Formula; Space group; Theory; Remark; Result
In5P3Sb2; Imm2; GGA-PBEsol; -; "VRH shear modulus G 26.53 GPa; Young's modulus E in the Hill approximation 68.52 GPa; Poisson's ratio νH in the Hill approximation 0.291; hardness (Vickers, empirical estimate) 4.006 GPa; aggregate compressional wave velocity VP 4.137 km/s; isotropic aggregate VS 2.245 km/s"
CuScO2; C2/m; PET-OMAD-S (machine-learned potential); -; "VRH shear modulus G 32.31 GPa; Young's modulus E in the Hill approximation 90.13 GPa; maximum phonon frequency at Γ (simulation cell) 686.5 cm^-1; Poisson's ratio νH in the Hill approximation 0.395; aggregate compressional wave velocity VP 6.326 km/s; isotropic aggregate VS 2.637 km/s"
Fr2AgBiBr3Cl3; Fmm2; PET-MAD-S 1.6 (machine-learned potential); -; "VRH shear modulus G 10.29 GPa; Young's modulus E in the Hill approximation 27.41 GPa; maximum phonon frequency at Γ (simulation cell) 236.5 cm^-1; Poisson's ratio νH in the Hill approximation 0.332; aggregate compressional wave velocity VP 2.747 km/s; isotropic aggregate VS 1.377 km/s"
TiBiSe2; P-6m2; PET-OMat-S (machine-learned potential); -; "VRH shear modulus G 23.27 GPa; Young's modulus E in the Hill approximation 61.85 GPa; elastic stiffness coefficient c11 89.60 GPa; elastic stiffness coefficient c12 45.30 GPa; elastic stiffness coefficient c13 25.98 GPa; elastic stiffness coefficient c33 183.0 GPa"
Ag2HgPbSTe3; Cm; PET-OMAD-S (machine-learned potential); -; "VRH shear modulus G 9.19 GPa; Young's modulus E in the Hill approximation 25.45 GPa; Poisson's ratio νH in the Hill approximation 0.385; aggregate compressional wave velocity VP 2.661 km/s; isotropic aggregate VS 1.151 km/s; Debye temperature derived from elastic moduli 123.2 K"
Pb5SSe3Te; R3m; PET-OMat-S (machine-learned potential); -; "VRH shear modulus G 22.12 GPa; Young's modulus E in the Hill approximation 56.65 GPa; elastic stiffness coefficient c11 71.14 GPa; elastic stiffness coefficient c12 24.29 GPa; elastic stiffness coefficient c13 34.20 GPa; elastic stiffness coefficient c33 60.11 GPa"
AgGaP2Se4S2; C2; PET-OMat-S+D3(BJ) (machine-learned potential); -; "VRH shear modulus G 12.26 GPa; Young's modulus E in the Hill approximation 32.03 GPa; maximum phonon frequency at Γ (simulation cell) 521.9 cm^-1; AgGaP2S6–AgGaP2Se6 mixing energy (C2 endmembers as reference) 2.167 meV per atom; Poisson's ratio νH in the Hill approximation 0.306"
Mo2Ru3Ag2Rh; Amm2; PET-OMat-S (machine-learned potential); -; "VRH shear modulus G 80.61 GPa; Young's modulus E in the Hill approximation 213.7 GPa; Poisson's ratio νH in the Hill approximation 0.325; aggregate compressional wave velocity VP 5.273 km/s; isotropic aggregate VS 2.683 km/s; Debye temperature derived from elastic moduli 362.3 K"
Ba2AuP; R-3m; GGA-PBEsol; -; "VRH shear modulus G 14.93 GPa; Young's modulus E in the Hill approximation 38.41 GPa; elastic stiffness coefficient c11 53.22 GPa; elastic stiffness coefficient c12 17.68 GPa; elastic stiffness coefficient c13 24.26 GPa"
PbGe3O8; Cmmm; GGA-PBEsol; -; "VRH shear modulus G 93.92 GPa; Young's modulus E in the Hill approximation 243.1 GPa; Poisson's ratio νH in the Hill approximation 0.294; aggregate compressional wave velocity VP 6.654 km/s; isotropic aggregate VS 3.592 km/s"
Lu5ScTaO12; P1; GGA-PBEsol; -; "VRH shear modulus G 71.46 GPa; Young's modulus E in the Hill approximation 187.8 GPa; maximum phonon frequency at Γ (simulation cell) 767.3 cm^-1; Sc6TaO12–Lu6TaO12 mixing energy (R-3 endmembers as reference) 3.305 meV per atom; Poisson's ratio νH in the Hill approximation 0.314; aggregate compressional wave velocity VP 5.375 km/s"
NiLiZn5; P4/mmm; MACE-MPA-0 (machine-learned potential); -; "VRH shear modulus G 22.38 GPa; Young's modulus E in the Hill approximation 61.01 GPa; elastic stiffness coefficient c11 139.0 GPa; elastic stiffness coefficient c12 12.26 GPa; elastic stiffness coefficient c13 66.69 GPa; elastic stiffness coefficient c33 100.8 GPa"
La2Y2TeSe3At4; Cm; rVV10; -; "VRH shear modulus G 6.62 GPa; Young's modulus E in the Hill approximation 18.28 GPa; maximum phonon frequency at Γ (simulation cell) 180.5 cm^-1; La4TeSe3At4–Y4TeSe3At4 mixing energy (Cm endmembers as reference) 10.53 meV per atom; Poisson's ratio νH in the Hill approximation 0.380; directional harmonic mean hole mass ⟨1/mh*⟩⁻¹ 0.471 m_e"
InAl4P4Sb; R3m; GGA-PBEsol; -; "VRH shear modulus G 37.66 GPa; Young's modulus E in the Hill approximation 96.52 GPa; elastic stiffness coefficient c11 131.0 GPa; elastic stiffness coefficient c12 47.70 GPa; elastic stiffness coefficient c13 40.27 GPa"
Ga6PAs2Sb3; P3m1; PET-MAD-S 1.6 (machine-learned potential); -; "VRH shear modulus G 35.28 GPa; Young's modulus E in the Hill approximation 87.78 GPa; elastic stiffness coefficient c11 107.4 GPa; elastic stiffness coefficient c12 33.09 GPa; elastic stiffness coefficient c13 27.88 GPa; elastic stiffness coefficient c33 122.2 GPa"
Ti6Au4InPb; I4/mmm; MACE-MPA-0 (machine-learned potential); -; "VRH shear modulus G 40.09 GPa; Young's modulus E in the Hill approximation 107.3 GPa; maximum phonon frequency at Γ (simulation cell) 209.6 cm^-1; Ti3Au2In–Ti3Au2Pb mixing energy (P4/mmm endmembers as reference) -0.032 meV per atom; Poisson's ratio νH in the Hill approximation 0.338; aggregate compressional wave velocity VP 3.923 km/s"
MoIr2Cu; I4/mmm; MACE-MPA-0 (machine-learned potential); -; "VRH shear modulus G 124.6 GPa; Young's modulus E in the Hill approximation 325.7 GPa; elastic stiffness coefficient c11 396.3 GPa; elastic stiffness coefficient c12 228.5 GPa; elastic stiffness coefficient c13 225.4 GPa; elastic stiffness coefficient c33 376.8 GPa"
Mg2Pd; P-3m1; PET-OMat-S (machine-learned potential); -; "VRH shear modulus G 23.91 GPa; Young's modulus E in the Hill approximation 63.68 GPa; elastic stiffness coefficient c11 108.5 GPa; elastic stiffness coefficient c12 58.05 GPa; elastic stiffness coefficient c13 29.57 GPa; elastic stiffness coefficient c33 118.0 GPa"
Cu3AsTe4; I-42m; PET-OMat-S (machine-learned potential); -; "VRH shear modulus G 15.53 GPa; Young's modulus E in the Hill approximation 42.41 GPa; elastic stiffness coefficient c11 68.34 GPa; elastic stiffness coefficient c12 46.51 GPa; elastic stiffness coefficient c13 45.17 GPa; elastic stiffness coefficient c33 63.35 GPa"
Sr3CaS4; P4/mmm; MACE-MPA-0+D3(BJ) (machine-learned potential); -; "VRH shear modulus G 37.16 GPa; Young's modulus E in the Hill approximation 91.28 GPa; elastic stiffness coefficient c11 102.2 GPa; elastic stiffness coefficient c12 45.35 GPa; elastic stiffness coefficient c13 19.49 GPa; elastic stiffness coefficient c33 130.7 GPa"
MgSc2HfN4; P2/m; PET-OMAD-S (machine-learned potential); -; "VRH shear modulus G 161.0 GPa; Young's modulus E in the Hill approximation 379.8 GPa; Poisson's ratio νH in the Hill approximation 0.179; aggregate compressional wave velocity VP 7.932 km/s; isotropic aggregate VS 4.958 km/s; Debye temperature derived from elastic moduli 730.0 K"
Ag2SeI4; I4/m; GGA-PBEsol; -; "VRH shear modulus G 7.72 GPa; Young's modulus E in the Hill approximation 19.15 GPa; elastic stiffness coefficient c11 24.08 GPa; elastic stiffness coefficient c12 1.18 GPa; elastic stiffness coefficient c13 8.44 GPa"
ZnTiO3; Cmc2_1; rigid-ion Morse (force field); doubtful: it relaxed to a cell whose proportions differ from the given one's by over 8%; "VRH shear modulus G 86.04 GPa; Young's modulus E in the Hill approximation 222.7 GPa; Poisson's ratio νH in the Hill approximation 0.294; aggregate compressional wave velocity VP 7.528 km/s; isotropic aggregate VS 4.067 km/s; Debye temperature derived from elastic moduli 621.2 K"
Sc4InAlN6; C2/m; PET-OMat-S (machine-learned potential); -; "VRH shear modulus G 127.2 GPa; Young's modulus E in the Hill approximation 312.9 GPa; Poisson's ratio νH in the Hill approximation 0.230; aggregate compressional wave velocity VP 8.544 km/s; isotropic aggregate VS 5.059 km/s; Debye temperature derived from elastic moduli 743.6 K"
VNi6In; P4/mmm; PET-OMat-S (machine-learned potential); -; "VRH shear modulus G 82.23 GPa; Young's modulus E in the Hill approximation 213.9 GPa; elastic stiffness coefficient c11 258.4 GPa; elastic stiffness coefficient c12 141.2 GPa; elastic stiffness coefficient c13 139.9 GPa; elastic stiffness coefficient c33 250.3 GPa"
In4NP2As; Amm2; GGA-PBEsol; -; "VRH shear modulus G 28.01 GPa; Young's modulus E in the Hill approximation 74.18 GPa; Poisson's ratio νH in the Hill approximation 0.324; hardness (Vickers, empirical estimate) 4.230 GPa; aggregate compressional wave velocity VP 4.447 km/s; isotropic aggregate VS 2.269 km/s"
Ba2ZnO2ClBr; I4mm; SevenNet-l3i5+D3(BJ) (machine-learned potential); -; "VRH shear modulus G 24.87 GPa; Young's modulus E in the Hill approximation 63.86 GPa; elastic stiffness coefficient c11 96.38 GPa; elastic stiffness coefficient c12 67.21 GPa; elastic stiffness coefficient c13 26.81 GPa; elastic stiffness coefficient c33 52.45 GPa"
K2NaLiTe2; P-4m2; PET-MAD-S 1.6 (machine-learned potential); -; "VRH shear modulus G 11.34 GPa; Young's modulus E in the Hill approximation 28.60 GPa; elastic stiffness coefficient c11 38.70 GPa; elastic stiffness coefficient c12 7.42 GPa; elastic stiffness coefficient c13 14.47 GPa; elastic stiffness coefficient c33 29.73 GPa"
Cs2NbF4; I4/mmm; PET-OMat-S (machine-learned potential); -; "VRH shear modulus G 11.59 GPa; Young's modulus E in the Hill approximation 30.96 GPa; maximum phonon frequency at Γ (simulation cell) 473.1 cm^-1; Poisson's ratio νH in the Hill approximation 0.336"
BiAlF6; R-3; GGA-PBEsol; -; "VRH shear modulus G 21.79 GPa; Young's modulus E in the Hill approximation 42.53 GPa; elastic stiffness coefficient c11 37.95 GPa; elastic stiffness coefficient c12 -17.13 GPa; elastic stiffness coefficient c13 12.56 GPa"
InGa4PAs4; Cm; PET-OMAD-S (machine-learned potential); -; "VRH shear modulus G 34.55 GPa; Young's modulus E in the Hill approximation 87.70 GPa; maximum phonon frequency at Γ (simulation cell) 340.1 cm^-1; Poisson's ratio νH in the Hill approximation 0.269; hardness (Vickers, empirical estimate) 5.217 GPa; aggregate compressional wave velocity VP 4.592 km/s"
Ta2Rh; I4/mcm; PET-OMat-S (machine-learned potential); -; "VRH shear modulus G 55.47 GPa; Young's modulus E in the Hill approximation 153.3 GPa; elastic stiffness coefficient c11 299.9 GPa; elastic stiffness coefficient c12 208.7 GPa; elastic stiffness coefficient c13 146.6 GPa; elastic stiffness coefficient c33 351.4 GPa"